Computed values

- MgCdZn2Si2O8 (space group C2, no. 5), -1% biaxial strain in the (010) plane: GGA-PBEsol (remark: doubtful) reciprocal of the direction-averaged inverse hole effective mass 2.916 m_e